HSEsol gives Na2LaSbTe2S2 [P2/m] (remark: doubtful: the cell and its end members may not have kept one structure) a ΔH_mix relative to Na2LaSbTe4 (P2/m) and Na2LaSbS4 (P2/m) of 21.64 meV/atom.